First-principles data

bare Mo(110), ordered monolayer of the amine C8H19N (R-NH2 → RNH2*, R = octyl) by BEEF-vdW on rev-vdW-DF2 geometries (remark: not checked against measurements; a small difference, which magnifies errors) -> reaction energy ΔEr per molecule inserted into the monolayer (from 3.58 to 4.09 molecules/nm², negative if downhill) -0.2 eV, reaction energy ΔEr per molecule inserted into the monolayer (from 4.09 to 4.77 molecules/nm², negative if downhill) -1.8 eV
clean Ru(0001), inhibitor layer of isopropanol (bound by iPrOH → C3H7O* + ½ H2), 1.57 nm² supercell by r2SCAN+rVV10 (remark: this method missed its lab check on layers' densities and losses) -> ΔE per molecule added, θ = 3.8 → 4.4 nm⁻² -0.29 eV
amorphous Al2O3 with 7.2 OH/nm², inhibitor layer of benzenethiol (bound by PhSH + OH* → C6H5S* + H2O), 1.11 nm² supercell by HSE06-D3(BJ)//r2SCAN+rVV10 (remark: r2SCAN+rVV10 missed its lab check on layers' densities and losses; one patch of a glass that a learned potential made; the slab has a lower form) -> ΔE per molecule added, θ = 0 → 0.9 nm⁻² -0.48 eV, ΔE per molecule added, θ = 0.9 → 1.8 nm⁻² -0.30 eV
clean (100)-oriented TiN surface, inhibitor layer of pyridine (bound by pyridine → C5H4N* + ½ H2), 1.78 nm² supercell by optB88-vdW//r2SCAN+rVV10 (remark: r2SCAN+rVV10 missed its lab check on layers' densities and losses; its electronic state is in doubt) -> ΔE per molecule added, θ = 0 → 0.6 nm⁻² -0.74 eV, ΔE per molecule added, θ = 0.6 → 1.1 nm⁻² -0.84 eV, ΔE per molecule added, θ = 1.1 → 1.7 nm⁻² -0.84 eV, ΔE per molecule added, θ = 1.7 → 2.2 nm⁻² -0.88 eV, ΔE per molecule added, θ = 2.2 → 2.8 nm⁻² -0.83 eV, ΔE per molecule added, θ = 2.8 → 3.4 nm⁻² -0.89 eV